First-principles data

Task: estimate the r2SCAN result for rhombohedral MgSn$_{6}$O$_{12}$ (magnesium tin oxide) (No. 148).
Answer: atomic volume 12 Å3/atom

Task: estimate the r²SCAN+rVV10, for the best-conducting or the mean polarisation result for tetragonal Sr$_{3}$Bi$_{2}$Br$_{2}$ (strontium bismuth bromide) (No. 129).
Answer: ħω_p of the lowest plasmon (most conductive polarisation or polarisation average) 1.71 eV

Task: estimate the r²SCAN+U result for orthorhombic Ca$_{2}$WO$_{5}$ (calcium tungsten oxide) (No. 33).
Answer: E$_{f}$ -2.9 eV atom⁻¹

Task: estimate the r2SCAN result for trigonal BaCa$_{2}$Te$_{3}$ (barium calcium telluride) (No. 164).
Answer: E$_{f}$ -2.0 eV atom⁻¹

Q: What does PBEsol give for trigonal Ba$_{13}$Sn$_{5}$Te$_{12}$ (barium tin telluride) (No. 164)?
A: The bulk elastic modulus is 32 GPa.

Q: What does r²SCAN+U give for VMoO5F (P31m)?
A: The atomic volume is 15 Å3/atom.

Q: What does r²SCAN+U, with PBEsol+U's ε∞ give for CrTi2V2O8 (P1)?
A: The total (electronic + ionic) dielectric constant is 52.

Task: estimate the r²SCAN+rVV10 result for orthorhombic BeVF$_{4}$ (beryllium vanadium fluoride) (No. 63).
Answer: lowest optical phonon frequency 130 cm⁻¹